Calculated properties

When AgHg2InSe2S2 (space group Fmm2) is calculated with r2SCAN, the energy of mixing ΔE_mix (reference states: AgHg2InS4 and AgHg2InSe4, both in space group I-42m) is 3.975 meV/atom.

We ran PBEsol on Ba3CaSr2Fe2O12 (space group P-4) and found that its calculated density is 5.437 g cm⁻³, its avg. NN distance rNN is 2.052 angstrom, its lattice parameter along the a axis is 5.817 angstrom, its c-axis lattice parameter is 8.401 angstrom, its mean bond length at the Ba site for 12-fold coordination is 2.974 angstrom and its mean bond length at the Ca site for 12-fold coordination is 2.899 angstrom.